Calculated properties

Formula  Case  Method  Remark  Result
Si(111) terminated with one H per outermost Si atom  etch step (*Si)3SiF + F(g) → (*Si)2SiF2 + *Si• (F• breaking the Si-Si back bond), in-plane supercell area: 1.15 nm2  HSE06-D3(BJ)//r2SCAN+rVV10  this method missed its lab check on barriers; a barrierless path may exist; its electronic state is in doubt; semilocal DFT tends to lower or remove radicals' barriers; the etchant has already bound at the start; the saddle may be that of another motion  activation energy from the initial state 0.67 eV; TS energy relative to separated reactants -2.19 eV
α-cristobalite SiO2 cut along the (101) plane and hydroxylated to 4.9 Q³ Si–OH groups per nm²  etch step (*O)3Si(NH2) + HF(g) → (*O)3SiF + NH3(g) (HF replacing NH2), lateral cell size: 1.63 nm²  RPBE//r2SCAN+rVV10  r2SCAN+rVV10 missed its lab check on barriers  activation barrier relative to the adsorbed reactants 1.02 eV; barrier height relative to the separated reactants 0.44 eV; E_a,rev (from adsorbed products) 1.13 eV